| crystal | space group | system | functional | remark | result |
|---|---|---|---|---|---|
| Cu₂HgSiTeS₃ | #8 | - | a search for surface states (r2SCAN) | may differ on a face or cut of like energy; a learned potential puts a cut that couldn't be used 0.07 J/m² lower; a narrow gap among heavy atoms, without spin-orbit coupling | theoretical band gap narrowing due to unoccupied surface states 0.00 eV; theoretical energy by which filled surface states extend into the bandgap 0.00 eV; theoretical energy range of the band gap covered by surface states 0.00 eV |
| La₄Rh₃Au | #25 | - | r²SCAN | - | crystal density 8.97 g/cm^3; ΔE vs. competing phases 30 meV atom⁻¹; atomization energy per atom 5.24 eV per atom; DOS at the Fermi level 0.58 per eV per atom |
| Pd8Te | I4/mmm | (100) surface | r²SCAN | - | work function φ 4.8 eV |
| PrFeSi | #129 | - | r²SCAN | - | mean formation energy of a set of vacancies 1.74 eV |